Simulation summary

compound, theory, reacting W-C bond length in reactant 1 [Å], MBO(W–C) for the reacting bond in the first reactant, q_Hirshfeld(W) in the first reactant [e], H–O interatomic distance for the bond undergoing reaction in the second reactant [Å], Mayer bond order (MBO) of the reactive H–O bond in the second reactant
gas-phase protolysis WH2Cp2 + CH3C(O)OH → WH2(CH3C(O)O)Cp + CpH, ωB97X-D3(BJ), 2.22, 2.46, 0.17, 0.97, 0.95